Within DFT-HSE06, Ti8Mo2CoNi (I4/mmm) is found to have a density of electronic states g(E) within roughly 0.4 eV on either side of the Fermi level of 1.075 states/eV per atom. TiMo3Se2Te6 (P3m1) (+2% axial strain along [1-100] at fixed cross-section) was studied in mBEEF, where its density of electronic states g(E) within roughly 0.4 eV on either side of the Fermi level equals 0.235 states/eV per atom. VNi (P4/nmm) was studied in DFT-HSE06, where its density of electronic states g(E) within roughly 0.4 eV on either side of the Fermi level equals 0.559 states/eV per atom. Within DFT (LDA), titanium(II) selenide (TiSe) (Pm-3m) is found to have a density of electronic states g(E) within roughly 0.4 eV on either side of the Fermi level of 0.833 states/eV per atom.